r²SCAN+rVV10 gives Hf₀.₅Zr₀.₅O₂:(Sc,Nb) in the polar Pca2₁ phase, on 12.5% and 12.5% of cation sites respectively (zero external stress, single Hf₁₂Zr₁₂Sc₄Nb₄O₆₄ SQS cell, concerted ferroelectric switching by O migration across the cation layers via Pbcm) (remark: not checked against measurements) a switching barrier of 132.4 meV per formula unit, an energy of the reversed state relative to the start, with the dopants left in place of 1.2 meV per formula unit and a spontaneous polarization (half the charge switched along c) of 67.3 μC/cm².
r²SCAN predicts that La,Y-codoped polar orthorhombic (Pca2_1) HfO₂ with La on 6.25% and Y on 6.25% of the cation sites and compensating vacancies on 3.12% of the O sites (all stresses relaxed to zero, one SQS model Hf₂₈La₂Y₂O₆₂, homogeneous (not domain-wall) switching with polar and spacer layers swapped) (remark: not checked against measurements) has a switching barrier of 68.1 meV per formula unit, an energy of the reversed state relative to the start, with the dopants left in place of 52.3 meV per formula unit and a spontaneous polarization (half the charge switched along c) of 41.3 μC/cm².
r²SCAN+rVV10 predicts that wurtzite-structure Ga₀.₇₅Sc₀.₂₅N with 16.7% of its cation sites occupied by Y (zero stress, one Ga₂₈Sc₁₂Y₈N₄₈ SQS supercell, coherent switching path through the planar layered-hexagonal structure) (remark: not checked against measurements) has a switching barrier of 164.7 meV per formula unit and an energy of the reversed state relative to the start, with the dopants left in place of -3.3 meV per formula unit.
r²SCAN+rVV10 predicts that Pca2₁ HfO₂ with 6.25% Sr on cation sites and compensating vacancies on 3.12% of O sites, dopants filling adjacent cation planes perpendicular to the b axis in turn (zero stress, Hf₃₀Sr₂O₆₂ supercell, homogeneous switching with the polar and spacer layers exchanging roles) (remark: not checked against measurements) has a switching barrier of 100.3 meV per formula unit, an energy of the reversed state relative to the start, with the dopants left in place of 47.5 meV per formula unit and a spontaneous polarization (half the charge switched along c) of 44.1 μC/cm².
GGA-PBEsol gives N-doped Pca2₁ HfO₂ with N substituting on 3.12% of the anion sublattice and compensating O vacancies on 1.56% of O sites (zero stress, Hf₃₂O₆₁N₂ supercell, homogeneous switching with the polar and spacer layers exchanging roles) (remark: not checked against measurements; another path to the same state is lower) a switching barrier of 111.4 meV per formula unit.
r²SCAN gives polar orthorhombic (Pca21) HfO2 with Ca on 3.12% of the cation sites and compensating vacancies on 1.56% of the O sites ((111) film at -3% biaxial strain, one quasi-random Hf31CaO63 cell, uniform polarization reversal with the polar and spacer layers swapping roles) (remark: not checked against measurements) a switching barrier of 41.1 meV per formula unit, an energy of the reversed state relative to the start, with the dopants left in place of 31.7 meV per formula unit and a spontaneous polarization (half the charge switched along c) of 50.9 μC/cm².
HSE06 on r²SCAN+rVV10 geometries gives wurtzite-structure Al₀.₆₇Sc₀.₃₃N with 8.33% of its cation sites occupied by B ((0001) film, biaxial strain ε = 0%, one Al₂₈Sc₁₆B₄N₄₈ quasirandom cell, lowest-lying unconstrained +P to −P path found, 48 f.u.) (remark: not checked against measurements) a switching barrier of 48.4 meV per formula unit.
r²SCAN+rVV10 predicts that wurtzite-structure ZnO with 33.3% of its cation sites occupied by Mg ((0001) film, biaxial strain ε = +3%, one Zn₃₂Mg₁₆O₄₈ quasirandom cell, lowest-lying unconstrained +P to −P path found, 48 f.u.) (remark: not checked against measurements) has a switching barrier of 44.6 meV per formula unit.
GGA-PBEsol gives wurtzite GaN with Mg on 8.33% of the cation sites and O on 8.33% of the anion sites (stress-free, one quasi-random Ga44Mg4N44O4 cell, uniform polarization reversal through the layered hexagonal structure) (remark: not checked against measurements) a switching barrier of 393.9 meV per formula unit and an energy of the reversed state relative to the start, with the dopants left in place of 0.2 meV per formula unit.
r²SCAN+rVV10 predicts that Zn-Ti co-doped wurtzite GaN with 12.5% Zn and 12.5% Ti on the cation sites (zero stress, one Ga₃₆Zn₆Ti₆N₄₈ SQS supercell, coherent switching path through the planar layered-hexagonal structure) (remark: not checked against measurements) has a switching barrier of 330.7 meV per formula unit, an energy of the reversed state relative to the start, with the dopants left in place of -1.3 meV per formula unit and a spontaneous polarization (half the charge switched along c) of 130.9 μC/cm².
DFT-LDA predicts that wurtzite AlN with Ca on 16.7% of the cation sites and V on 8.33% of the cation sites (stress-free, one quasi-random Al36Ca8V4N48 cell, lowest unconstrained path found for polarization reversal in 48 formula units) (remark: not checked against measurements) has a switching barrier of 72.1 meV per formula unit.
HSE06 on r²SCAN+rVV10 geometries predicts that polar orthorhombic Hf₀.₅Zr₀.₅O₂ (space group 29) with cation-site Ca at 3.12% and compensating O vacancies on 1.56% of the O sublattice (uniform switching with polar-spacer interchange, (001) film, ε_biax = 0%, one quasirandom Zr₁₆Hf₁₅CaO₆₃ cell) (remark: not checked against measurements) has a switching barrier of 52.5 meV per formula unit.